Computed values

We ran B3LYP-D4/C-PCM with no outer waters on aqueous-phase [Cu(H₃SiO₄)(OH)(H₂O)₃] (square pyramidal, doublet, ligand bound by 1 O, protonated at O ×3; ligand, in any protonation state: silicate) and found that its interatomic distance from Cu to the ligand's O donor atom is 1.947 angstrom, its r(Cu-OH) is 1.928 angstrom, its distance from Cu to the nearest coordinated water oxygen is 2.062 angstrom and its maximum Cu–O distance to coordinated water is 2.416 angstrom.